First-principles data

At the r2SCAN+SOC level, Bi3In5S12 (space group C2/m) shows an undoped conductivity σ divided by scattering time τ at 900 K of 0.00057 ×10¹⁸ per Ω m s.

At the r2SCAN+SOC level, holes in orthorhombic BiAlO<sub>3</sub> (space group Pmc2<sub>1</sub>) shows a Seebeck coefficient S at room temperature and doping concentration 1e+18 cm⁻³ of 469 μV K⁻¹, a Seebeck coefficient S at room temperature and doping concentration 1e+19 cm⁻³ of 273 μV K⁻¹, a Seebeck coefficient S at room temperature and doping concentration 1e+20 cm⁻³ of 106 μV K⁻¹ and a Seebeck coefficient S at room temperature and doping concentration 1e+21 cm⁻³ of 69 μV K⁻¹.

At the r²SCAN level, cubic TiMnIrGe (space group F-43m) (at T = 300 K) shows a κ<sub>ph</sub> of 12 W m⁻¹ K⁻¹, a lattice thermal conductivity without isotope scattering of 13 W m⁻¹ K⁻¹, a κ<sub>lat</sub> (grain size 100 nm) of 8.0 W m⁻¹ K⁻¹, a lattice thermal diffusivity (D<sub>lat</sub>) of 4.4 mm²/s, a C<sub>V</sub> per unit volume of 2.85 MJ/(m³ K) and an anharmonic phonon linewidth as a percentage of phonon frequency (weighted by heat capacity) of 0.47.

At the HSE06+SOC level, electrons in tetragonal SnSiSe<sub>4</sub> (space group P-42c) shows a Seebeck coefficient S at T = 900 K and doping concentration 1e+18 cm⁻³ of -474 μV K⁻¹, a Seebeck coefficient S at T = 900 K and doping concentration 1e+19 cm⁻³ of -285 μV K⁻¹ and a Seebeck coefficient S at T = 900 K and doping concentration 1e+20 cm⁻³ of -131 μV K⁻¹.

According to r²SCAN, Sc6Ru5Si (space group Cmmm) has a highest phonon energy ħω_max of 43 meV.

At the r²SCAN level, orthorhombic BeGeAsP (space group I2<sub>1</sub>2<sub>1</sub>2<sub>1</sub>) (at T = 300 K) shows a phonon frequency below which 50% of the heat is carried for a grain size of 100 nm of 90 cm⁻¹ and a phonon frequency below which 90% of the heat is carried for a grain size of 100 nm of 169 cm⁻¹.

At the r²SCAN level, orthorhombic Sr<sub>3</sub>SiP<sub>4</sub> (space group Pnma) shows a highest phonon frequency ω<sub>max</sub> of 520 cm⁻¹, a highest zone-centre LO frequency of 520 cm⁻¹, a first moment of the normalized phonon density of states of 202 cm⁻¹, a Debye temperature Θ<sub>D</sub> based on the mean phonon frequency ⟨ω⟩ of 387 K, a max. phononic bandgap width of 54 cm⁻¹ and a zero-point energy of 37.5 meV per atom.

According to r²SCAN, tetragonal KFe<sub>2</sub>As<sub>2</sub> (space group I4/mmm) has a total magnetic moment per atom of 0.00 Bohr magnetons per atom.

According to r2SCAN+rVV10, orthorhombic BaTm<sub>2</sub>S<sub>4</sub> (space group Pnma) (at T = 300 K) has a frequency ω at which the normalized cumulative κ<sub>L</sub> reaches 50% of 43 cm⁻¹ and a frequency ω at which the normalized cumulative κ<sub>L</sub> reaches 90% of 104 cm⁻¹.

According to r2SCAN+SOC, holes in hexagonal BaGeTeO<sub>6</sub> (space group P-6c2) has a Seebeck coefficient S at T = 600 K and doping concentration 1e+18 cm⁻³ of 789 μV K⁻¹, a Seebeck coefficient S at T = 600 K and doping concentration 1e+19 cm⁻³ of 591 μV K⁻¹, a Seebeck coefficient S at T = 600 K and doping concentration 1e+20 cm⁻³ of 394 μV K⁻¹ and a Seebeck coefficient S at T = 600 K and doping concentration 1e+21 cm⁻³ of 205 μV K⁻¹.

According to r²SCAN, tetragonal AgGaGeS<sub>4</sub> (space group I-4) (at T = 300 K) has a frequency ω at which the normalized cumulative κ<sub>L</sub> reaches 50% of 30 cm⁻¹ and a frequency ω at which the normalized cumulative κ<sub>L</sub> reaches 90% of 92 cm⁻¹.

According to r²SCAN, BaSrMgTeO6 (space group F-43m) (remark: signs depend on the cell's orientation) has an electro-optic coefficient r<sub>41</sub> of -0.95 pm/V.